Calculated properties

Crystal, Space group, Method, Cell volume per atom [Å³ per atom]
HfRb4O4, P-1, DFT (r2SCAN), 22.8
GaZnIrTi, F-43m, DFT (r2SCAN), 14.3